First-principles data

With rev-vdW-DF2, we obtain for the reaction RuCl4* + Al* → RuCl3* + AlCl* on Al/Ru-terminated RuAl(110) a length of the breaking Ru-Cl bond in the transition state of 2.66 Å, a length of the forming Cl-Al bond in the transition state of 2.54 Å, a rigid-slab imaginary frequency at the first-order saddle point, given as a positive number of 101 cm^-1, a Bader charge on the adsorbate in the transition state (net) of -0.99 e and a change in forward activation energy on including zero-point energy of -0.05 eV.